First-principles data

rutile vanadium dioxide by SevenNet-0 (machine-learned potential) => C11 156.0 GPa, C12 90.90 GPa, C13 175.9 GPa, C33 303.0 GPa, C44 -1.99 GPa
Cu$_{3}$NbSe$_{3}$S (space group R3m, rhombohedral), +2% biaxial strain in the (11-20) plane by PET-MAD-S 1.6 (machine-learned potential) => atomic volume 22.8 Å3/atom